DFT results

| Crystal | Space group | System | Functional | Remark | Formation energy [eV/atom] |
|---|---|---|---|---|---|
| Sc3Fe2Ru6Ni | R-3m | - | GGA-PBEsol | - | -0.2 |
| VWS3Se | P3m1 | - | rVV10 | - | -0.8 |
| MnRu2Zn | R-3m | - | SOGGA11 | doubtful: it includes the strain energy of another functional's geometry | 0.1 |
| NaBeAs | P4/nmm | - | r²SCAN | - | -0.5 |
| lead calcium oxide Pb3CaO4 | Cmmm, No. 65 | - | WC | - | -1.6 |
| HfSiC2 | R3m, No. 160 | - | GGA-PBEsol | - | -0.1 |
| ordered Zr0.2Ti0.8S2 | P-3m1, No. 164 | - | r²SCAN-L | doubtful: it includes the strain energy of another functional's geometry | -1.5 |
| strontium chromium oxide SrCr2O5 | P2_1/m, No. 11 | - | r²SCAN | - | -2.4 |
| SbAlPAs | R3m, No. 160 | - | rev-vdW-DF2 | - | 0.1 |
| CrIrZn4 | C2/m | - | PET-OMat-S (machine-learned potential) | not the ground state | -0.1 |
| TaW2 | Cmmm | - | SevenNet-l3i5 (machine-learned potential) | - | -0.1 |
| Al5N2PAs2 | Imm2 | - | AM05 | doubtful: it includes the strain energy of another functional's geometry | -0.6 |
| molybdenum platinum nickel silicide MoPt3NiSi7 | Pmm2, No. 25 | - | r²SCAN | - | -0.3 |
| Ge6SnTe8 | R-3, No. 148 | - | LDA | doubtful: it includes the strain energy of another functional's geometry | 0.0 |
| AuTl2K3O2Te | P-4m2, No. 115 | - | r²SCAN | - | -0.9 |
| titanium tantalum molybdenum carbide Ti2TaMoC3 | P-1, No. 2 | ordered P-1 structure with 60% unlike-atom pairs | PET-MAD-S 1.6 (machine-learned potential) | - | -0.7 |
| cobalt nickel silicide Co4NiSi5 | P4/m, No. 83 | - | r²SCAN | doubtful: it includes the strain energy of another functional's geometry | -0.3 |
| nickel gallium selenide Ni3Ga2Se2 | R-3m, No. 166 | - | PET-OMat-S (machine-learned potential) | - | -0.3 |
| CsRb2Au3Sb2 | R-3m | - | HSE06 | - | -0.5 |
| Sn4N2TeSe | P-6m2 | - | HSE06 | - | 0.4 |
| ThSe2 | P4/nmm | - | GGA-PBEsol | - | -1.6 |
| Al2Cd2S2Se3 | P-3m1, No. 164 | - | r²SCAN+D3(BJ) | - | -0.9 |
| Mg2SrP2O8 | R-3, No. 148 | - | r²SCAN | - | -3.0 |
| CaLa2CoO6 | R-3 | - | GGA-PBEsol | - | -2.7 |